Relaxed structures from a DFT study of the reaction Al(N(CH3)2)3* → Al(N(CH3)2)2* + N(CH3)2* on Al-terminated RuAl(100) precovered with 5.0 Cl per nm²

They can include metastable forms and reference structures, such as a clean host or a free molecule. Learned potentials proposed many of the starting structures, and made any amorphous part.

A slab (Al72Cl8Ru54), relaxed in rev-vdW-DF2 with the first 72 atoms held:
134
Lattice="12.6974 0 0 0 12.6974 0 0 0 27.5" pbc="T T F"
Al 0 0 6
Al 4.233 0 6
Al 8.465 0 6
Al 2.116 2.116 6
Al 6.349 2.116 6
Al 10.581 2.116 6
Al 0 4.233 6
Al 4.233 4.233 6
Al 8.465 4.233 6
Al 2.116 6.349 6
Al 6.349 6.349 6
Al 10.581 6.349 6
Al 0 8.465 6
Al 4.233 8.465 6
Al 8.465 8.465 6
Al 2.116 10.581 6
Al 6.349 10.581 6
Al 10.581 10.581 6
Ru 2.116 0 7.496
Ru 6.349 0 7.496
Ru 10.581 0 7.496
Ru 0 2.116 7.496
Ru 4.233 2.116 7.496
Ru 8.465 2.116 7.496
Ru 2.116 4.233 7.496
Ru 6.349 4.233 7.496
Ru 10.581 4.233 7.496
Ru 0 6.349 7.496
Ru 4.233 6.349 7.496
Ru 8.465 6.349 7.496
Ru 2.116 8.465 7.496
Ru 6.349 8.465 7.496
Ru 10.581 8.465 7.496
Ru 0 10.581 7.496
Ru 4.233 10.581 7.496
Ru 8.465 10.581 7.496
Al 0 0 8.993
Al 4.233 0 8.993
Al 8.465 0 8.993
Al 2.116 2.116 8.993
Al 6.349 2.116 8.993
Al 10.581 2.116 8.993
Al 0 4.233 8.993
Al 4.233 4.233 8.993
Al 8.465 4.233 8.993
Al 2.116 6.349 8.993
Al 6.349 6.349 8.993
Al 10.581 6.349 8.993
Al 0 8.465 8.993
Al 4.233 8.465 8.993
Al 8.465 8.465 8.993
Al 2.116 10.581 8.993
Al 6.349 10.581 8.993
Al 10.581 10.581 8.993
Ru 2.116 0 10.489
Ru 6.349 0 10.489
Ru 10.581 0 10.489
Ru 0 2.116 10.489
Ru 4.233 2.116 10.489
Ru 8.465 2.116 10.489
Ru 2.116 4.233 10.489
Ru 6.349 4.233 10.489
Ru 10.581 4.233 10.489
Ru 0 6.349 10.489
Ru 4.233 6.349 10.489
Ru 8.465 6.349 10.489
Ru 2.116 8.465 10.489
Ru 6.349 8.465 10.489
Ru 10.581 8.465 10.489
Ru 0 10.581 10.489
Ru 4.233 10.581 10.489
Ru 8.465 10.581 10.489
Al 4.239 8.471 11.95
Al 4.219 0.028 11.981
Al 8.44 0.018 11.959
Al 2.131 2.118 11.972
Al 6.33 2.116 12.002
Al 10.576 2.112 11.964
Al 4.244 4.202 11.971
Al 8.45 4.245 11.975
Al 12.68 4.231 11.959
Al 6.38 6.346 11.965
Al 10.589 6.335 11.963
Al 2.107 6.366 11.965
Al 0.033 8.466 11.982
Al 8.474 8.456 11.97
Al 2.102 10.575 11.987
Al 6.356 10.59 11.967
Al 10.598 10.577 11.967
Al 12.673 12.675 11.972
Ru 4.245 6.35 13.424
Ru 4.253 10.594 13.443
Ru 2.062 0.024 13.474
Ru 0.014 2.075 13.516
Ru 8.434 2.121 13.523
Ru 2.117 4.226 13.452
Ru 10.577 4.224 13.525
Ru 0.042 6.358 13.549
Ru 6.391 8.495 13.548
Ru 10.634 8.468 13.465
Ru 8.461 10.588 13.462
Ru 10.564 12.66 13.495
Ru 6.293 0.002 13.554
Ru 4.215 2.111 13.604
Ru 6.309 4.22 13.567
Ru 8.486 6.384 13.566
Ru 2.127 8.467 13.559
Ru 0.001 10.562 13.573
Al 4.253 8.482 14.739
Al 10.58 2.081 14.757
Al 0.026 4.207 14.76
Al 8.444 4.238 14.783
Al 6.339 6.363 14.765
Al 10.622 6.363 14.77
Al 8.436 12.689 14.759
Al 4.164 4.277 14.901
Al 2.181 6.32 14.897
Al 8.549 8.538 14.898
Al 10.559 10.543 14.919
Al 2.159 10.624 14.889
Al 4.132 12.645 14.907
Al 2.099 2.135 14.982
Al 6.323 2.1 15.028
Al 0.053 8.465 15.011
Al 6.351 10.601 14.973
Al 12.646 12.662 14.977
Cl 3.261 5.502 16.833
Cl 9.585 9.454 16.828
Cl 3.046 11.582 16.82
Cl 1.931 2.31 17.134
Cl 6.328 10.553 17.139
Cl 12.059 12.436 17.076
Cl 6.451 2.163 17.196
Cl 0.261 8.255 17.167
